Simulation summary

r2SCAN-L predicts that tetragonal MgTiGa₂ (No. 123) has a N(E) within ~0.4 eV of EF of 0.412 states/eV per atom. r²SCAN predicts that the (10-10) surface of Mg3PdAl3Ge2 (P-62m) (11.7 Å film) has a workfunction of 3.87 eV. r²SCAN predicts that neutral v_Ba (next to 3 Rh) in rhombohedral Ba₈Rh₃Ag (No. 166) (24-atom simulation cell) has a N(E) within ~0.4 eV of EF of 0.657 states/eV per atom. r²SCAN predicts that a (001)-oriented orthorhombic Zr₆Ru₅Pd surface (No. 71) (13.8-Å-thick slab) has a workfunction of 4.10 eV. HSE06 predicts that a (010)-oriented monoclinic Au₆In₃Sb₂ surface (No. 14) (11.3-Å-thick slab) has a workfunction of 4.37 eV. HSE06 gives a (100)-oriented monoclinic Co₃Ni₈ surface (No. 12) (11.3-Å-thick slab) a N(E) within ~0.2 eV of EF of 0.270 states/eV per atom, a spin polarization near the Fermi level of -16.64 % and a maximum spin magnetic moment on a single atom of 2.234 μB. r2SCAN+D3(BJ) gives neutral Fᵢ in cubic LuF₃ (No. 221) (32-atom simulation cell) a theoretical largest spacing between adjacent energy levels near the Fermi level of 5.751 eV and a theoretical gap between the highest occupied and lowest unoccupied levels of 0.979 eV. PBEsol gives W_Zr in monoclinic ZrSi₂ (No. 15) (on 1 of 10 sublattice sites) a N(E) within ~0.4 eV of EF of 0.337 states/eV per atom. PBEsol predicts that neutral v_Zr (14-fold site) in hexagonal Zr₆CoSn₂ (No. 189) (27-site supercell, all Δμ = 0 relative to the elemental phases) has an E_form of 3.23 eV. PET-MAD-S 1.6+D3(BJ) (machine-learned potential) predicts that the (010) surface of imiterite (Ag2HgS2) (P21/c) (7.9 Å film) has an E_surf of 0.64 J m-2. r²SCAN predicts that neutral Pt_As in hexagonal CaPtAs (No. 187) (24-atom simulation cell) has an average outward displacement of the defect's nearest neighbors of 0.141 Å and a maximum atomic displacement in the host lattice of 0.141 Å. r²SCAN predicts that a (110)-oriented tetragonal CoPt₄Zn surface (No. 123) (3.9-Å-thick slab) has a theoretical band-gap energy of 0.00 eV. rMS-RPBEl predicts that Ag2ZnAlTe4 (C2) has a N(E) within ~0.4 eV of EF of 0.515 states/eV per atom. r²SCAN predicts that Ta6AgAu3 (Amm2) has a D_calc of 16.90 g cm⁻³, a mean nearest-neighbour distance of 2.823 Å, a cell parameter a of 4.772 Å, a unit-cell parameter b of 4.772 Å, a c-axis length of 15.40 Å and an average distance from Ag to its 14 nearest neighbors of 3.026 Å. r2SCAN+D3(BJ) predicts that neutral Se_S (site 2 of 2) in monoclinic Mg₃S₂Se (No. 9) (72-site supercell, all Δμ = 0 relative to the elemental phases) (remark: doubtful: it includes the strain energy of another functional's geometry) has an E_form of 0.49 eV. HSE06+D3(BJ) predicts that triclinic Ta₉As₂Te₁₆ (No. 1) (intermediate defect pair) has a N(E) within ~0.4 eV of EF of 0.277 states/eV per atom.